According to r2SCAN+U, MgNi2O4 in Imma, no. 74 has a net magnetization of 0.0 μB/atom. At the DFT (r2SCAN) level, KTh2S4 in P21/m, no. 11 (remark: the magnetic order is undecided) shows a net magnetization of 0.1 μB/atom.